First-principles data

At the r2SCAN level, interfacial Ni in the Ru(0001)/N-TiN(111) coincidence interface (N-terminated TiN) (optimal segregation site, A = 1.01 nm² per solute, coincidence lattice of 16:13 surface meshes, azimuthal rotation 13.9°, TiN strained by 0.3% and 0.3%) (remark: an idealized interface, with no sites tried inside the TiN) shows a smallest Ni-N spacing around the Ni solute of 1.98 Å, a smallest Ni-Ru spacing around the Ni solute of 2.58 Å, a Bader partial charge of the Ni impurity atom of 0.24 e, a μ_Hirshfeld(Ni solute) of 0.00 μ_B and an atomic volume of the Ni solute (Voronoi) of 12.5 Å^3.